First-principles data

ZrTe₂, free-standing 2D crystal, two layers, parallel, Te over Te
functional: PBE+D3(BJ)
work function Φ: 4.9 eV

CoO₂, free-standing 2D crystal
functional: PBE+D3(BJ)
work function Φ: 7.7 eV